DFT results

[HSE06] Dion–Jacobson layered perovskite CsLaNb2O7: formation energy from the elements = -2.94 eV/atom
[HSE06] Rb2ZnGeO4 (Cmc21): theoretical smallest direct gap = 4.58 eV
[r2SCAN] nickel diantimonide (NiSb2) (Pa-3): smallest unscreened plasma frequency for any polarisation direction = 2.69 eV, ω_p (maximum over directions) = 2.69 eV, rms Fermi velocity = 4.40 10⁵ m/s, ρ × λ = 31.6 10⁻¹⁶ Ω m², ρ_0λ along the optimal transport axis = 31.6 10⁻¹⁶ Ω m², product of bulk resistivity and mean free path along the least favourable axis = 31.6 10⁻¹⁶ Ω m²
[PBEsol] Ag4S4Se3Te (P1): cell volume per atom = 22.6 A^3/atom
[r2SCAN+rVV10] I5Sn2Tl (I4/mcm): net magnetic moment μ = 0.00 Bohr magnetons per atom
[r2SCAN, averaged at 300 K] Tl2SnAs2Se6 (P-3): mean hole effective mass m_h* = 0.93 m₀
[r2SCAN+rVV10] NbNiIn (F-43m): cell volume per atom = 17.5 A^3/atom
[r2SCAN] Ag4BrCuI4 (I4): electronic dielectric permittivity ε_el (r2SCAN meta-GGA) = 6.70
[r2SCAN+rVV10] NaLiTeO3 (R3): net magnetic moment μ = 0.00 Bohr magnetons per atom
[r2SCAN] CaLi2Tl (Fm-3m): net magnetic moment μ = 0.00 Bohr magnetons per atom
[Boltzmann equation in PET-MAD, on a structure that the potential relaxed and DFT didn't] Ba3GeS (Pnma), temperature: 300: orientationally averaged κ_ph at room temperature from the BTE with MLIP force constants = 0.59 W/m-K, MLIP-BTE lattice thermal conductivity κ_L in the best-conducting direction at room temperature = 0.63 W/m-K, lattice thermal conductivity along the least conductive direction at room temperature (BTE, machine-learned potential) = 0.53 W/m-K, max-to-min anisotropy ratio of the phonon thermal conductivity at room temperature from BTE calculations with a machine-learned force field = 1.18, κ_L,avg (300 K, isotopically pure, BTE, MLIP) = 0.59 W/m-K, mean relative phonon linewidth at room temperature (BTE, machine-learning potential) = 3.7 %
[PBEsol] CNTi2 (P4/mmm): electron-phonon-coupling-weighted log-average phonon energy = 42.8 meV, London penetration depth λ_L in the clean limit = 40 nm, ξ_0 (clean limit) = 361 nm, relative width of the superconducting gap distribution on the Fermi surface = 91 %, λ × mean-squared phonon energy = 1203 meV²